Simulation summary

r2SCAN predicts that monoclinic Lu<sub>2</sub>W<sub>3</sub>O<sub>12</sub> in C2/c, No. 15 has a static dielectric constant κ of 11.4.